cubic GaPdTiLi [F-43m], temperature: 300, doping: 20 / r2SCAN's bands with HSE06's correction to the gap (with spin-orbit coupling) / computed band gap with SOC (negative for band overlap) 1.16 eV